clean Mo(110) surface, band of the symmetric Mo-C stretch of CH bonded to two C and Mo (one mode per cell) at the reacting site after the step aniline → NHPh* + H* (aniline dissociates at a bond to H), cell area 1.1 nm²
functional: rev-vdW-DF2
remark: the product may have lower forms
mean bond length ⟨r⟩ of the stretching bonds: 2.345 Å

amorphous 1:1:2 indium-gallium-zinc oxide, Zn atom (bonded to 4 O; 2.66 Å from the defect) at interstitial H (charge -1; as a hydroxyl; nearest metals Zn at 2.5 Å, Zn at 2.5 Å, Zn at 2.7 Å, Ga at 2.8 Å and In at 3.1 Å)
functional: LAK on r2SCAN geometries
remark: such values missed their lab check; a learned potential made the glass; it may ionize in a larger cell; metals trap two of the electrons, and in HSE06 such forms are almost never as stable as charge +1; includes a lasting rearrangement of the glass
⁶⁷Zn quadrupole coupling C_Q (eQV_zz/h): 9.2 MHz

Al₈SbAs₇ [F4̄3m], Sn incorporated on the Al sublattice (Sn(Al)), ordered alloy, 16e site, CN = 4 (As), mean bond 2.48 Å
functional: hybrid DFT (HSE06)
remark: a further charge may be stable; this method missed its lab check
highest thermodynamically stable charge state: 1 e
lowest stable defect charge state: 0.00 e

C dangling bond on a C adatom above a subsurface second-layer C, back-bonded to three Si, near the interface of SiO₂ with the polar (0001) and (000-1) faces of 4H-SiC, 0.5 Å into the amorphous SiO2 from interface 1, the Si face, (0001), of 4H-SiC against SiO2, total charge 0, reaction: among the atoms of C• + H2O, a step that breaks Si-C and O-H and forms C-H
functional: RPBE
remark: one path at one site in one model; a more direct path may be much lower; not checked against measurements
TS energy referenced to the separated reactants, neutral dangling bond and gas-phase H₂O: 0.70 eV

diamond cubic Si [Fd-3m], Ga on Si's site next to interstitial Ni, charge 0, spin 1/2, about Cs symmetry, nucleus: Ni with 5 Si at 2.31 to 2.36 Å and 1 Ga at 2.37 Å, part of the defect and with the most spin
functional: hybrid DFT (HSE06)
remark: transition-metal guests' couplings missed their lab check; the orbital term is left out, and may be large
⁶¹Ni anisotropic hyperfine interaction constant b (A∥ = a + 2b): 46.9 MHz

vacuum-separated Hf₀.₅Zr₀.₅O₂ (100) slab containing 4 cation planes and constructed from the nonpolar orthorhombic structure (space group Pbcn), Miller indices referred to a 4.9 × 5.7 × 5.2 Å cell, alternating Hf and Zr planes, clean surface
functional: r2SCAN+rVV10
remark: not checked against measurements; it may have no barrier to the lower form; only metastable
γ_surf (mean of both faces): 2.3 J m-2
E − E(bulk monoclinic P21/c): 1174.1 meV per cation
ΔE above the lowest-energy configuration found for the same film: 114 meV per cation
magnitude of the vacuum-level offset between the two faces: 0.00 eV

Cl-covered Au(100) at a coverage of 11.9 Cl atoms/nm², starting from the clean surface, removal of one surface atom as AuCl3(g), 1.34 nm² surface cell
functional: rev-vdW-DF2//r2SCAN+rVV10
remark: not checked against measurements; a rebuilt layer, which a real surface needn't reach; an upper bound
energy of removal at the most favourable site found, using surface ligands where any are needed: 2.15 eV

breaking of the silicon-silicon bond in SiF₃-SiH₂F (a molecular model of silicon) by the HF₂⁻ ion in water, associative pathway, 3 additional explicit waters, etchant concentration 1 mol/L
functional: r2SCAN-D4/SMD//B3LYP-D4
remark: this method missed its lab check; the change with temperature is unreliable
log10(k_Eyring/s⁻¹) per bond at 80 °C with 1 mol/L etchant: 4.8

Al(C₂H₅)₃ adsorbate on the Al₃Sc(111) slab with mixed Al–Sc termination and a pre-existing adlayer of 3.4 N(CH₃)₂ units per nm², surface cell area 1.16 nm²
functional: optB88-vdW//rev-vdW-DF2
remark: a rough estimate, and no saddle
penetration energy of the molecule through the preadsorbed layer vs. gas phase: 0.27 eV

the reaction Al(CH3)2Cl* → Al(CH3)Cl* + CH3* on Al-terminated Al3Ti(110) precovered with 15.0 F per nm², 1.4 nm² cell
functional: harmonic transition-state theory on rev-vdW-DF2
remark: this method missed its lab check on clean surfaces' barriers; the surface itself rearranges; the layer rearranges into a higher form than its reference, and a lower one may exist; the layer has a lower arrangement that the search missed; the barrier may be too high, as the path starts above the reactants' lowest state; may include a further rebuilding of the surface; may be too fast, as any rise to the separated fragments isn't counted
log10(kf/s⁻¹) at 200 °C: -2.7
log10(kf/s⁻¹) at 300 °C: 0.0
log10(kf/s⁻¹) at 400 °C: 1.8

WC [P-6m2], free-standing 1.28 nm thick (0001) film, 9 atomic layers, both faces W-terminated, with 6.8 Cl atoms/nm² adsorbed in an ordered layer on the top face
functional: PBEsol on rescaled r2SCAN geometries
remark: not checked against measurements; the adsorbed atoms are so close that they probably repel and overlap
energy of adsorption per chlorine atom from 1/2 Cl₂, negative when bound, neglecting zero-point vibrations: -2.69 eV

4H-SiC(0001) with one OH on every top-layer Si atom, ordered monolayer of the aminosilane C10H17NSi (O-H* + R-SiMe2(NMe2) → O-SiMe2R* + HNMe2, R = phenyl), grafting density 3.05 molecules/nm², 2 per simulation cell
functional: BEEF-vdW on rev-vdW-DF2 geometries
remark: this kind of calculation missed its lab check; on the hexagonally stacked one of this polytype's two terraces; such changes were mostly too negative; the uncoated slab has two close forms, which differ in work function
ΔΦ (vacuum level shift, no band bending): -0.33 eV

alpha-gallia, Mg interstitial (Mgᵢ), in the q = +2 charge state
functional: DFT (r2SCAN)
minimum principal value of the onsite force-constant tensor Φii of the magnesium atom: 14.0 eV/Å²
on-site IFC of Mg (intermediate axis): 14.0 eV/Å²
on-site force constant of Mg along the stiffest direction: 28.0 eV/Å²

ScF₃(100) at its fivefold site, ligand transfer F* + BBr3 → Br* + BFBr2, which hands Br to a top Sc atom (originally bonded to 5 F), 1.62 nm² surface cell
functional: RPBE//r2SCAN+rVV10
remark: r2SCAN+rVV10 missed its lab check on barriers; a higher saddle may lie on the way; a lower path may exist; the saddle covers only a later part of the step; the saddle covers only part of the step
transition-state energy relative to the adsorbed products: 0.79 eV

ZrPtGa [P6̄2m]
functional: TASK
remark: not checked against measurements; the lattice has imaginary phonons at 295 K in one or more functionals
specific Sharvin conductance, (0001) plane: 0.528 ×10¹⁵ S/m²
specific Sharvin conductance, (101̄0) plane: 0.0616 ×10¹⁵ S/m²
specific Sharvin conductance, (112̄0) plane: 0.0611 ×10¹⁵ S/m²
specific Sharvin conductance, (101̄1) plane: 0.456 ×10¹⁵ S/m²
⟨G/A⟩ in the ballistic limit, averaged over all plane normals: 0.270 ×10¹⁵ S/m²

tin silicate model compound SiF₃-OSn(OH)₃ undergoing Si–O cleavage by HF₂⁻ in aqueous medium, associative pathway, 3 additional explicit waters, etchant concentration 1 mol/L
functional: ωB97M-V/SMD//B3LYP-D4
remark: this method missed its lab check; another path, with a much lower barrier, may be taken instead; the metal has fewer neighbors than in many solids, so may react far more easily than its film; the metal may hold too few waters; forms with a further bridge, which can be much lower, were left out
gas-phase electronic term ΔE‡_gas of the Gibbs energy of activation at 25 °C: -29.8 kJ mol⁻¹
continuum solvation term of the activation Gibbs energy ΔG‡ at 25 °C: 63.4 kJ mol⁻¹
zero-point energy contribution to the Gibbs free energy of activation at 25 °C: -2.8 kJ mol⁻¹
thermal enthalpy contribution to the Gibbs free energy of activation at 25 °C: 0.6 kJ mol⁻¹
entropy term (-TΔS) of the free energy barrier at 25 °C: -3.1 kJ mol⁻¹

the reaction NbBr5* → NbBr4* + Br* on Si-terminated NbSi2(10-12) precovered with 5.2 I per nm², 1.53 nm² cell
functional: harmonic transition-state theory on r2SCAN+rVV10//rev-vdW-DF2
remark: the same calculation in rev-vdW-DF2 missed its lab check on clean surfaces' barriers; an adsorbed state may be short-lived; the saddle has no imaginary mode on a rigid slab; the surface itself rearranges; the layer rearranges into a higher form than its reference, and a lower one may exist; may be too fast, as any rise to the separated fragments isn't counted
log10(kf/s⁻¹) at 200 °C: -3.6
log10(kf/s⁻¹) at 300 °C: -1.2
log10(kf/s⁻¹) at 400 °C: 0.5

HfSiO4 [I41/amd], La on Hf's site next to a vacancy of O, charge -2, spin 1/2, about Cs symmetry
functional: hybrid DFT (HSE06)
total spin population on the Hf atoms: 0.42 electrons
total spin population on the La atoms: 0.16 electrons
total spin population on the O atoms: 0.25 electrons
total spin population on the Si atoms: 0.16 electrons

amorphous HfO₂ with 6.7 OH per 100 Å², then with 0.8 OH per 100 Å² replaced by Br, recoil ejection of HfBr from the surface, HfBr with 6 Hf-O bonds to the surface given a translational kick straight out along the normal, its Hf starting 2.37 Å under the highest atom, in a 1.19 nm² cell at 0 K
functional: r2SCAN+rVV10 on r2SCAN geometries
remark: not checked against measurements; a learned potential made the glass
energy cost of removing a neutral HfBr group with both fragment and surface held rigid: 21.30 eV

Ru at the Mo(110)/β-Si₃N₄(0001) coincidence interface, areal solute density 1/1.05 nm⁻², commensurate 15:2 surface cells, θ = 19.5°, ε(Si₃N₄) = 3.6%, 1.5%
functional: DFT (PBEsol)
remark: the same calculation in r2SCAN missed its lab check; an idealized interface, with no sites tried inside the Si3N4; the fracture surfaces are metastable; the parted face has a broken bond, near which the guest sits; includes a transfer of charge that parted faces wouldn't have
Δ(2γ_int) per solute atom in the Rice-Wang model, solute on the Si₃N₄ fracture surface (negative = embrittling): 1.18 eV

interstitial H near the interface of amorphous Al2O3 on ZnO(11-20), d = 5.5 Å from interface 1 into ZnO, 1 O bond(s) for q = +1, 3 Zn bond(s) for q = -1
functional: hybrid DFT (HSE06)
remark: one site in one model; a metastable level; this method missed its lab check
defect transition level (0/-1) above EV of ZnO: 2.05 eV
conduction band minimum of ZnO minus the (0/-1) charge transition level: 0.47 eV
defect level (0/-1) above EV of a-Al₂O₃: 1.82 eV
trap depth below the conduction band of amorphous Al₂O₃, 0/-1 transition: 3.62 eV

monoclinic zirconium oxide, Ge-Nb pair (Ge(Zr)–Nb(Zr)), most favourable atomic arrangement for each defect charge
functional: DD-r2SCAN
remark: not checked against measurements
relaxation volume (charge state -2, electron reservoir at the VBM): 10.2 Å³
relaxation volume in charge state -2 with the Fermi level at the conduction band minimum: 9.6 Å³

amorphous InGaZnO₄ surface with 6.9 OH groups per nm², band of the antisymmetric C-H stretch of CH3 bonded to Al (2 modes per cell) at the reacting site after the step O-H* + O-AlMe2* → (O)2AlMe* + CH4 (earlier: AlMe3 monomer binds at O-H and loses Me as CH4), cell area 1.2 nm²
functional: r2SCAN+rVV10
remark: one small patch, and a learned potential made the glass; noisy force constants; the product may have lower forms
Cartesian force constant of the bonded pair projected onto the bond axis: 29.9 eV/Å²

Pb2ZrTiO6 [R3m], Fe on Ti's site
functional: r2SCAN with HSE06 band edges
remark: such peaks were too low in GaN; this method missed its lab check on levels
luminescence band maximum for radiative capture of an electron by the defect with charge +1: 1.86 eV